Simulation summary

GeInN2Ti4 [P-6m2] was studied in DFT-HSE06, where its average DOS within approximately ±0.2 eV of the Fermi level equals 0.387 states/eV per atom.
Within OFR2, diniobium nitride [Pnnm] is found to have an average DOS within approximately ±0.2 eV of the Fermi level of 0.478 states/eV per atom.
Within DFT (LDA), Mg2ZrCu [I4/mmm] is found to have an average DOS within approximately ±0.2 eV of the Fermi level of 0.495 states/eV per atom.
BIr2 [Pnnm] was studied in DFT-HSE06, where its average DOS within approximately ±0.2 eV of the Fermi level equals 0.291 states/eV per atom.
Within r2SCAN+rVV10, Ge2IrPt [Pmc21] is found to have an average DOS within approximately ±0.2 eV of the Fermi level of 0.141 states/eV per atom.
Within AM05, AgGaHf2 [Fm-3m] is found to have an average DOS within approximately ±0.2 eV of the Fermi level of 0.408 states/eV per atom and a ⟨vF⟩ of 2.376 10⁵ m/s.
Within LAK, Ni7Ru [Fm-3m] is found to have an average DOS within approximately ±0.2 eV of the Fermi level of 0.767 states/eV per atom, a spin polarization near the Fermi level of -63.29 % and a maximum spin magnetic moment on a single atom of 1.737 μ_B.
Cr2Ir [Cmcm] (+2.25% shear, axes [100] and [010]) was studied in DFT-r2SCAN, where its average DOS within approximately ±0.2 eV of the Fermi level equals 1.029 states/eV per atom, its strain energy equals 2.788 meV atom⁻¹ and its shear stress component equals 3.191 GPa.
Within r2SCAN+D3(BJ), Ga2Sc3Zn [P4/mmm] is found to have an average DOS within approximately ±0.2 eV of the Fermi level of 0.481 states/eV per atom.
Within DFT-PBEsol, Mo4TaTi3 [Pmm2] (lattice parameters set to TaW3Mo4 values) is found to have an average DOS within approximately ±0.2 eV of the Fermi level of 1.198 states/eV per atom.
Within N12, O4V3 [I4/mmm] (remark: doubtful) is found to have an average DOS within approximately ±0.2 eV of the Fermi level of 0.817 states/eV per atom, a spin polarization near the Fermi level of 30.90 % and a maximum spin magnetic moment on a single atom of 1.399 μ_B.
GaOSc3 [Pm-3m] was studied in DFT-r2SCAN, where its average DOS within approximately ±0.2 eV of the Fermi level equals 0.590 states/eV per atom.
ordered Hf2Se0.5S0.5 [P-6m2] was studied in SOGGA, where its average DOS within approximately ±0.2 eV of the Fermi level equals 0.454 states/eV per atom.
Within vdW-DF3-opt1, MoRh2 [Cmcm] is found to have an average DOS within approximately ±0.2 eV of the Fermi level of 0.890 states/eV per atom.
Within DFT-r2SCAN, CoPtSi4 [P4/mmm] is found to have an average DOS within approximately ±0.2 eV of the Fermi level of 0.202 states/eV per atom, a direction-averaged ωp of 5.138 eV, an intraband plasma energy for polarisation parallel to the basal plane of 5.401 eV, an intraband plasma energy for polarisation parallel to the c axis of 4.568 eV, a bulk resistivity × MFP, directional mean of 16.27 10⁻¹⁶ Ω m² and a (ρλ)_ab of 15.21 10⁻¹⁶ Ω m².
Within r2SCAN+rVV10, Mo3V [Fm-3m] (lattice parameters set to NbMo3 values) is found to have an average DOS within approximately ±0.2 eV of the Fermi level of 0.534 states/eV per atom and a ⟨vF⟩ of 6.398 10⁵ m/s.